Calculated properties

LAK on r2SCAN geometries gives an In atom (bonded to 5 O; 3.88 Å from the defect) at interstitial H (charge -1; as a hydroxyl; nearest metals Ga at 2.4 Å, In at 2.5 Å, In at 2.6 Å, Ga at 2.9 Å and In at 3.1 Å) in amorphous 3:1:1 indium-gallium-zinc oxide (remark: such values missed their lab check, which had only other elements; a learned potential made the glass; it may ionize in a larger cell; metals trap two of the electrons, and in HSE06 such forms are almost never as stable as charge +1; includes a lasting rearrangement of the glass) a ¹¹⁵In NQCC (C_Q) of 124 MHz.
DFT (r2SCAN) gives an O atom (bonded to 4 Zn; 1.51 Å from the defect) at an O vacancy holding one H (charge +1; as H on metal; the missing O was bonded to 1 Ga and 3 Zn; nearest metals Zn at 1.9 Å, Ga at 2.0 Å, Zn at 2.0 Å, Zn at 2.4 Å and Zn at 3.1 Å) in amorphous Ga-Zn mixed oxide with a molar Ga-to-Zn ratio of 1:5 (remark: such values missed their lab check; a learned potential made the glass) a ¹⁷O quadrupolar coupling constant C_Q of -2.30 MHz and a quadrupole asymmetry parameter η of 0.63.
HSE06 on r2SCAN geometries predicts that a Zn atom (bonded to 4 O; 3.98 Å from the defect) at an O vacancy with one H 4.3 Å away (charge +1; as H on metal; the missing O was bonded to 3 Ga and 1 Zn; the metals nearest to the vacant site are Ga at 2.1 Å, Zn at 2.2 Å, Ga at 2.4 Å, Ga at 2.5 Å and Ga at 3.1 Å) in amorphous InGaZnO4 of low density (5.53 g/cm³) (remark: such values missed their lab check; a learned potential made the glass; the structure isn't a minimum in HSE06) has a QCC C_Q for Zn-67 of -28.3 MHz.
r2SCAN molecular dynamics gives the recoil ejection of Hf from the surface of a-HfO<sub>2</sub> dosed with 2.5 HCl per nm², starting from the bare surface (kick along the outward normal to Hf, 5 Hf-O and 2 Hf-Cl bonds to the surface, 1.56 Å below the highest atom, 1.19 nm² cell at 0 K, one trajectory at 19.06 eV recoil) (remark: may be off, as the trajectory didn't conserve energy well; a learned potential made the glass) a rise in potential energy 11.8 fs into the simulation of 1.43 eV, a rise in potential energy 23.8 fs into the simulation of 2.91 eV, a rise in potential energy 37.3 fs into the simulation of 4.66 eV, a rise in potential energy 52.3 fs into the simulation of 6.46 eV, a rise in potential energy 70.3 fs into the simulation of 9.28 eV and a rise in potential energy 95.8 fs into the simulation of 11.95 eV.
binary-encounter-Bethe (BEB) theory on G0W0 levels//ωB97X-D3(BJ) gives gaseous Zr(NH2)(NMe2)2 (name: amidobis(dimethylamido)zirconium) (remark: not checked against measurements) a total electron impact ionisation cross-section at 8 eV of 0.812 Å², a total electron impact ionisation cross-section at 10 eV of 2.04 Å², a total electron impact ionisation cross-section at 12 eV of 3.60 Å², a total electron impact ionisation cross-section at 15 eV of 6.39 Å², a total electron impact ionisation cross-section at 20 eV of 12.0 Å² and a total electron impact ionisation cross-section at 30 eV of 19.7 Å².
r2SCAN ΔSCF gives Ta<sub>Zr</sub>-Sr<sub>Zr</sub> in baddeleyite (O<sub>2</sub>Zr) (charge -1, atom: Ta with 7 O at 1.91 to 2.25 Å, part of the defect) (remark: such values missed their lab check, which had only other elements; the frozen core may make Ta's shifts 10 to 20% too large) a Ta 4f XPS chemical shift vs. Ta on the Zr site (q = +1) of -0.53 eV, an initial-state contribution to the Ta 4f core-level shift relative to substitutional Ta on the Zr site in charge state +1 of -0.55 eV and a final-state relaxation contribution to the Ta 4f BE shift (reference: Ta on the Zr sublattice at charge +1) of 0.02 eV.
binary-encounter-Bethe (BEB) theory on G0W0 levels//ωB97X-D3(BJ) gives gaseous V(O)Me2 (name: dimethyloxovanadium) (remark: not checked against measurements) a maximum total electron-impact ionization cross section of 12.2 Å² and an incident electron energy at maximum ionization cross section of 78 eV.
hybrid DFT (HSE06) predicts that Zr<sub>Al</sub>-Zr<sub>Al</sub> in sapphire (Al<sub>2</sub>O<sub>3</sub>) (charge +1, spin 1/2, about D3 symmetry, nucleus: O with 4 Al at 1.81 to 1.98 Å, 4.49 Å from the atom with the most spin, mean of 6 alike) has a ¹⁷O principal hyperfine coupling constant (smallest in magnitude) of -0.61 MHz, a ¹⁷O A-tensor eigenvalue of intermediate magnitude of -0.63 MHz, a principal component of A(¹⁷O) with the largest absolute value of -1.34 MHz and a core contribution to the ¹⁷O Fermi contact term of 0.10 MHz.